First-principles data

the reaction CH3C* → CH2C* + H* on Si-terminated TaSi2(10-12) by harmonic transition-state theory on rev-vdW-DF2 (remark: this method missed its lab check on barriers) → log10 k_fwd (s⁻¹) at 200 °C 5.4, log10 k_fwd (s⁻¹) at 300 °C 6.7, log10 k_fwd (s⁻¹) at 400 °C 7.7, base-10 logarithm of the per-site reverse rate constant in s⁻¹ at 300 °C and unit coverages 7.0
H2PO2⁻ binding to [Ga(H2O)6]³⁺ in water (giving [Ga(H2PO2)(H2O)5]²⁺ + H2O), ligand, in any protonation state: hypophosphite by ωB97M-V/SMD//B3LYP-D4 with no outer waters (remark: this method missed its lab check; the method's mean absolute error on like measurements is 8.1 log units) → common logarithm of the equilibrium binding constant at 25 °C 12.7, standard reaction Gibbs energy at 25 °C -72.6 kJ/mol
acid ionization [SbF(OH)2(H2O)](aq) ⇌ H⁺(aq) + [SbF(OH)3]⁻(aq) by r²SCAN-D4/SMD//B3LYP-D4 with no outer waters and a literature proton hydration energy (remark: the same calculation in ωB97M-V/SMD missed its lab check; the method's mean absolute error on like measurements is 4.0 log units) → ionisation constant pKa at 25 °C 9.6
amorphous SiO2 surface with 4.1 OH groups per nm², band of the O-H stretch of OH bonded to Si (2 modes per cell) at the reacting site after the step O-H* + O-HfCl3* → (O)2HfCl2* + HCl (earlier: HfCl4 binds at O-H and loses Cl as HCl), in-plane cell area of 1.5 nm² by DFT (PBEsol) (remark: not checked against measurements; one small patch, and a learned potential made the glass; the product may have lower forms; rough, from few k-points) → infrared intensity per cell, sum of the two in-plane polarizations 300 km/mol
the gas-phase dissociative ionization e⁻ + CrO(OH) → CrO⁺ + OH + 2 e⁻ by ωB97M-V//ωB97X-D3(BJ) (remark: not checked against measurements; unsure, as CCSD(T) disagrees) → thermodynamic threshold energy at 0 K 12.54 eV
gaseous EtCp, name: ethylcyclopentadienyl radical by binary-encounter-Bethe (BEB) theory on Hartree-Fock orbitals with an ωB97M-V threshold (remark: not checked against measurements; its ionization threshold is unsure) → total electron-impact ionization cross section Q_ion(50 eV) 15.0 Å², total electron-impact ionization cross section Q_ion(70 eV) 15.9 Å², total electron-impact ionization cross section Q_ion(100 eV) 15.5 Å², total electron-impact ionization cross section Q_ion(200 eV) 12.3 Å², total electron-impact ionization cross section Q_ion(500 eV) 7.17 Å², total electron-impact ionization cross section Q_ion(1000 eV) 4.34 Å²
Si_Sc substitutional defect at the Al3Sc(111)/Ru(0001) coincidence-lattice interface, substituting on the most open Sc site, one solute atom per 0.87 nm², matched at 3:13 surface cells, rotated by 16.1°, Ru strained by 2.7% and 2.7% by r2SCAN meta-GGA (remark: not checked against measurements; an idealized interface, with no sites tried inside the Ru) → E_seg relative to a substitutional site in bulk Al3Sc (negative if bound) -0.40 eV
zincblende GeSi, interstitial Si, ordered-alloy cell, N↑ − N↓ equivalent to 1 μB with defect charge +1 and 0 μB with defect charge 0 by DD-r²SCAN (remark: one charge is never the lowest (negative U); such values missed their lab check) → vertical emission energy for radiative capture of an electron by the defect in charge state +1 0.57 eV, vertical absorption energy for exciting a valence band electron to the defect at charge +1 0.53 eV
Si27C18O45H54 supercell representing low-k OSG (SiCOH) with 2 terminal methyls per 3 Si, reaction Si-O + HBr → Si-Br + H-O of one molecule with one Si-O bond, lowest value found among bonds of this type by rev-vdW-DF2 on r²SCAN+rVV10 geometries (remark: barely checked against measurements; the glass is a bond-switching model; probably about 0.2 eV too low, to judge by coupled cluster on molecules) → relative TS energy ΔETS (w.r.t. the gas-phase reactant and guest-free glass) 0.72 eV
F segregated at the Σ5 (210)[001] symmetric tilt grain boundary in fcc Rh, one segregated atom for every 0.81 nm² of boundary by DFT (PBEsol) (remark: the same calculation in r2SCAN missed its lab check) → segregation energy at the most stable site, relative to a substitutional site in bulk Rh (negative = favorable segregation) -1.39 eV
polar Pca2₁ phase of ZrO2 with 3.12 cat.% Mg and 6.25 cat.% Nb, relaxed lattice parameters and positions (zero stress), one Zr29Nb2MgO64 SQS, no configurational averaging by r²SCAN+rVV10 → average Bader charge of Nb 2.88 e, average Bader charge of Zr 2.69 e, average Bader charge of Mg 1.78 e, average Bader charge of O -1.34 e
substitutional F at the O site in amorphous InGaZnO4, EF = EC, relative to ½F2 and ½O2, O site with neighbors Ga (1.86 Å), Ga (1.90 Å), Zn (2.06 Å) and In (2.29 Å) in the pristine host by HISS (remark: a learned potential made the glass; not checked against measurements; one site in one model; the ion has left its site, so it's more like an interstitial near a neutral vacancy) → E_form, charge state -1 0.78 eV